First-principles data

a-SiO2 slab with 4.1 surface OH per nm², MoO2Cl2 adsorbed on a full inhibitor layer of 1,2,4-triazole (bound by triazole + OH* → C2H2N3* + H2O; 3.4 per nm²), less one molecule per cell,, surface cell area 1.45 nm² / optB88-vdW//r2SCAN+rVV10 (remark: not checked against measurements; one patch of a glass that a learned potential made; the slab has a lower form) / molecular adsorption energy (negative if bound): -1.09 eV